indium antimonate (P2₁/c, no. 14), substitutional Pm on the In site (PmIn), at the chemical potential limit most favorable to the defect
functional: r2SCAN with HSE06 band edges
ΔHf (EF = E_VBM + Eg/2): 1.06 eV

NpNCl (R3̄m, no. 166)
functional: r2SCAN+rVV10
volume per atom: 19.8 Å³/atom

CuIn2PSe2 (I-4m2)
functional: HSE06 with spin–orbit coupling
thermoelectric power of the undoped crystal at 600 K: -489 μV K⁻¹
thermoelectric power of the undoped crystal at 900 K: -319 μV K⁻¹

skutterudite rhodium triantimonide
functional: revTPSS
theoretical bandgap: 0.00 eV

NiFe₂Ti (P4/mmm, no. 123)
functional: r2SCAN with spin–orbit coupling
anisotropy constant K: -0.26 MJ/m³
E_MCA: -0.040 meV per magnetic atom

Co₂Si/β-Ga₂O₃ (2̄01) Schottky junction
functional: r2SCAN with HSE06 band edges
remark: this method failed its lab check
Schottky barrier height for electrons: 0.06 eV
Schottky barrier height for holes: 4.13 eV

SrCa2Cu (P4/mmm)
functional: r²SCAN
Fermi-level density of states: 0.49 per eV per atom

Pu₂CePN₅ (I4/mcm, no. 140)
functional: r²SCAN
P-site Vzz: -1.46 ×10²¹ V/m²
P quadrupolar asymmetry parameter ηQ: 0.00

Gd2W4O15 (P21/c), at 300 K
functional: r²SCAN
percentage contribution of four-phonon processes to the scattering of heat-carrying phonons: 8
percentage of κ_lat carried by phonon coherences: 25

Ir₂BaP₂ (I4/mmm, no. 139)
functional: r²SCAN
Ir-site Vzz: 3.08 ×10²¹ V/m²
Ir quadrupolar asymmetry parameter ηQ: 0.00

HgAgLa (P6̄m2, no. 187)
functional: r²SCAN
Hg-site Vzz: 39.1 ×10²¹ V/m²
Hg quadrupolar asymmetry parameter ηQ: 0.00
unsigned quadrupole coupling constant (QCC) of Hg: 366 MHz
highest Hg NQR frequency: 183 MHz

lithium niobate-type zinc metagermanate, substitutional Cl on the O site (ClO), at the chemical potential limit most favorable to the defect
functional: r2SCAN with HSE06 band edges
remark: further charges may be stable
ΔHf (EF = E_VBM + Eg/2): 1.97 eV

Sr2Ca3Ga2 (C2/m)
functional: r²SCAN
Sr-site Vzz: 2.93 ×10²¹ V/m²
Sr quadrupolar asymmetry parameter ηQ: 0.54
unsigned quadrupole coupling constant (QCC) of Sr: 21.6 MHz
highest Sr NQR frequency: 3.52 MHz
Ga-site Vzz: 6.04 ×10²¹ V/m²
Ga quadrupolar asymmetry parameter ηQ: 0.89

I-42d CuAlSe2(110) on F-43m SiGe(110)
functional: r2SCAN+rVV10 with dielectric-dependent hybrid r2SCAN band edges
remark: not checked against measurements
CBM of CuAlSe₂ relative to SiGe: 0.40 eV

InNi₂Ba₂ (C2/m, no. 12)
functional: r2SCAN+rVV10
Ba-site Vzz: -5.27 ×10²¹ V/m²
Ba quadrupolar asymmetry parameter ηQ: 0.55
unsigned quadrupole coupling constant (QCC) of Ba: 30.1 MHz
highest Ba NQR frequency: 15.8 MHz
Ni-site Vzz: 4.47 ×10²¹ V/m²
Ni quadrupolar asymmetry parameter ηQ: 0.01

Al₃PtNiCoZr₃ (P6̄, no. 174)
functional: r²SCAN
Pt-site Vzz: 45.7 ×10²¹ V/m²
Pt quadrupolar asymmetry parameter ηQ: 0.00

RhMnLaSi₂ (I4̄m2, no. 119)
functional: r2SCAN with spin–orbit coupling
orbital moment per Mn atom for M ∥ [1 0 −0.23]: 0.019 μ_B
orbital moment per Rh atom for M ∥ [1 0 −0.23]: -0.007 μ_B
Mn orbital magnetic moment (spin quantization axis along b): 0.019 μ_B

AlCrRh₂ (Fm3̄m, no. 225)
functional: r2SCAN with spin–orbit coupling
anisotropy constant K: 0.0024 MJ/m³
E_MCA: 0.0008 meV per magnetic atom

AuAgBa₃ (P1̄, no. 2)
functional: r²SCAN
Au-site Vzz: -10.5 ×10²¹ V/m²
Au quadrupolar asymmetry parameter ηQ: 0.40
unsigned quadrupole coupling constant (QCC) of Au: 139 MHz
highest Au NQR frequency: 71.4 MHz

CrBiSbO₆ (P4₂nm, no. 102)
functional: r2SCAN+U
one-dimensional r.m.s. amplitude of vibration of bismuth atoms at 298 K: 0.066 Å
one-dimensional r.m.s. amplitude of vibration of chromium atoms at 298 K: 0.059 Å
one-dimensional r.m.s. amplitude of vibration of antimony atoms at 298 K: 0.056 Å
one-dimensional r.m.s. amplitude of vibration of oxygen atoms at 298 K: 0.083 Å

PtN₂S₂ (C2/m, no. 12)
functional: r2SCAN with spin–orbit coupling
largest principal value of the undoped σ/τ tensor at 900 K: 0.00044 ×10¹⁸ per Ω m s
σ/τ (no doping, second principal direction, T = 900 K): 0.00041 ×10¹⁸ per Ω m s
intrinsic conductivity per relaxation time σ/τ at 900 K along the least conductive axis: 9.9e-06 ×10¹⁸ per Ω m s

Ag₂BaGeS₄ (I222, no. 23)
functional: r²SCAN
Ag rms displacement from equilibrium along a, ⟨u_a²⟩^(1/2), at 298 K: 0.133 Å
rms displacement u_rms of Ag along [010] at T = 298 K: 0.172 Å
r.m.s. amplitude of thermal vibration of Ag along the c-axis at T = 298 K: 0.194 Å
Ba rms displacement from equilibrium along a, ⟨u_a²⟩^(1/2), at 298 K: 0.125 Å
rms displacement u_rms of Ba along [010] at T = 298 K: 0.117 Å
r.m.s. amplitude of thermal vibration of Ba along the c-axis at T = 298 K: 0.106 Å

In₀.₄₃₇₅Al₀.₅₆₂₅As₀.₃₇₅P₀.₆₂₅/GaAs heterojunction on GaAs(110)
functional: HSE06 with spin–orbit coupling
CBM of GaAs relative to In₀.₄₃₇₅Al₀.₅₆₂₅As₀.₃₇₅P₀.₆₂₅: -0.145 eV

Ga₄V₂Nb (I4/mmm, no. 139)
functional: r²SCAN
remark: The state that began with all its spins parallel has lost its moments, and lies 128 meV per spin above this order in r2SCAN, which is far less than parallel spins do in the model. So its spins don't follow the model, and none of these values can be relied on
Curie-Weiss temperature θCW: -646 K